With r2SCAN, we obtain for Ti3CoNi2 (Immm) a unit-cell parameter a of 3.064 Å, a unit-cell parameter b of 3.889 Å, a c of 13.55 Å, a ρ of 6.580 g/cm3, an avg. NN distance rNN of 2.466 Å and an average bond length from Co to its 11 closest atoms of 2.660 Å.
Calculations on the (0 0 1) facet of Br₄HgPb₂ (No. 12) (film 7.2 angstroms in thickness) with PBEsol yield an E_surf of 0.2 J/m^2.
With r2SCAN, we obtain for the (10-10) facet of GaIn₂La₃ (No. 164) (film 18.8 angstroms in thickness) a near-Fermi-level density of states (DOS, window half-width ≈ 0.2 eV) of 0.543 states/eV per atom.
Calculations on the (0 1 0) facet of Pb₄Se₅Sr (No. 71) (film 12.2 angstroms in thickness) with HSE06 yield a CBM depth below vacuum of 3.0 eV.
With optB88-vdW, we obtain for the (0 1 0) facet of GeNSr₂Zn (No. 11) (film 9.4 angstroms in thickness) a WF of 3.4 eV.
Calculations on neutral zinc on the titanium site (site 2 of 2) in MnO₆Ti₂Zn (No. 146) (40-atom supercell) with HISS yield a calculated energy of the lowest unoccupied state relative to the highest occupied state of 2.429 eV, a net μ_spin per cell of 18 μB and a largest local magnetic moment (spin contribution) of 4.354 μB.
Calculations on Ag₄GeS₆Si (No. 8) with PET-OMAD-S (machine-learned potential) yield a Hill-averaged shear modulus GH of 15.74 GPa, a Hill Young's modulus EH of 43.43 GPa, an ω_max(Γ) of the simulation cell of 546.3 cm^-1, an energy relative to the composition-weighted average of Ag₂GeS₃ and Ag₂SiS₃ in their Cmc21 forms of -0.149 meV atom⁻¹, a Voigt-Reuss-Hill Poisson ratio ν_VRH of 0.380 and a longitudinal wave speed cL in a polycrystal of 4.129 km/s.
With LDA, we obtain for the (1 0 0) facet of LaMgPdSi₂ (No. 119) (film 12.5 angstroms in thickness) (remark: doubtful: it includes the strain energy of another functional's geometry) an E_surf of 1.6 J/m^2.
With r2SCAN, we obtain for the (11-20) facet of CMg₂NTi₄ (No. 164) (film 4.6 angstroms in thickness) an E_surf of 2.1 J/m^2.
Calculations on the (0 1 0) facet of Ir₂MnTe₆ (No. 12) (film 4.0 angstroms in thickness) with r2SCAN yield a near-Fermi-level density of states (DOS, window half-width ≈ 0.2 eV) of 0.528 states/eV per atom, a near-EF spin polarization of 15.56 % and a largest local magnetic moment (spin contribution) of 4.263 μB.
Calculations on FrNa₂P (No. 59) with PBEsol yield a mean atomic volume of 32 Å³/atom.
With PET-OMat-S (machine-learned potential), we obtain for bismuth-site tellurium (site 2 of 2) in BiO₃Sr (No. 15) (1 of 8 replaced) a substitution energy E_sub of -1.3 eV.
With r2SCAN-L, we obtain for AsAu₃Mg₄ (No. 166) (remark: doubtful: it includes the strain energy of another functional's geometry) an E_form of -0.5 eV per atom.
Calculations on the (100) surface of Zn4STe3 (I-42m) (5.9 Å film) with HSE06 yield a calculated band-gap energy of 2.2 eV.
With PBEsol, we obtain for the (0 1 0) facet of HfSc₅Zn₆ (No. 65) (film 20.9 angstroms in thickness) an E_surf of 1.5 J/m^2.
With r2SCAN, we obtain for the (11-20) surface of Ga4BP4Sb (R3m) (7.6 Å film) an E_surf of 0.5 J/m^2.
With PBEsol, we obtain for the (110) surface of VN (I41md) (5.6 Å film) a WF of 3.2 eV. When VN (Fm-3m) is measured, the work function is 2.75 eV (thermionic emission).
With PBEsol, we obtain for the (1 0 0) facet of Au₂ScY₂ (No. 127) (film 11.9 angstroms in thickness) a WF of 3.4 eV.
Calculations on the (1 1 0) facet of Ag₇Cu₃ (No. 123) (film 6.0 angstroms in thickness) with PBEsol yield an E_surf of 1.2 J/m^2.
With r2SCAN, we obtain for the (0 1 0) facet of N₆TaTi₂Zr₃ (No. 12) (film 9.4 angstroms in thickness) a near-Fermi-level density of states (DOS, window half-width ≈ 0.2 eV) of 0.412 states/eV per atom.
Calculations on the (0 1 0) facet of CdFHO (No. 31) (film 11.0 angstroms in thickness) with vdW-DF3-opt2 yield a calculated band-gap energy of 2.1 eV.
Calculations on the (10-10) facet of CuIn₂Ni₂ (No. 164) (film 3.6 angstroms in thickness) with r2SCAN yield a calculated band-gap energy of 0.0 eV.
Calculations on Bi substituting for Ge in alpha-quartz GeO2 (P3121) (1 in 9) with PBEsol yield a net μ_spin per cell of 1 μB and a largest local magnetic moment (spin contribution) of 0.193 μB.
With WC, we obtain for the (11-20) surface of KBaSb (P63/mmc) (6.0 Å film) (remark: doubtful: it includes the strain energy of another functional's geometry) an E_surf of 0.4 J/m^2.
With LDA, we obtain for the (1 1 0) facet of AsGaInSb (No. 99) (film 10.8 angstroms in thickness) a WF of 4.4 eV.
Calculations on a neutral Mn vacancy in MnB2 (P6/mmm) (24-atom cell) with PBEsol yield an average outward displacement of the defect's nearest neighbors of -0.037 Å and a displacement d_max of the most displaced host atom of 0.045 Å.
Calculations on nickel-site lithium in AuMnNiPd (No. 119) (1 of 8 replaced) with PBEsol yield a near-Fermi-level density of states (DOS, window half-width ≈ 0.4 eV) of 0.825 states/eV per atom, a near-EF spin polarization of -0.40 %, a net μ_spin per cell of 0.547 μB and a largest local magnetic moment (spin contribution) of 3.772 μB.
Calculations on the (0 1 0) facet of monoclinic Ba₂BiO₆Sb (film 12.0 angstroms in thickness) with HSE06 yield a calculated band-gap energy of 2.7 eV.
Calculations on the (1 0 0) facet of BCrW (No. 71) (film 7.6 angstroms in thickness) with PBEsol yield a WF of 4.6 eV.
Calculations on BaO₃Sn₂ (No. 29) with HSE06 yield a calculated largest spacing between adjacent energy levels near the Fermi level of 2.087 eV and a calculated energy of the lowest unoccupied state relative to the highest occupied state of 2.087 eV.
With HSEsol, we obtain for Mn2GeI6 (P-31m) (remark: not the ground state) a largest local magnetic moment (spin contribution) of 4.533 μB.
With vdW-DF, we obtain for the (001) surface of La3Ag3In (P-1) (14.6 Å film) a WF of 2.6 eV.